Simulation summary

At the derived from Boltzmann transport at a constant relaxation time (r2SCAN's bands fitted to HSE06's, with spin-orbit coupling), and from Boltzmann transport with scattering in proportion to the density of states (r2SCAN's bands fitted to HSE06's, with spin-orbit coupling) level, Sn₃Ge (I4̄2d, tetragonal) (temperature: 300, bands: hse06) shows a S (undoped, T = 300 K, consensus of the CRTA and DOS scattering models) of -80 uV/K.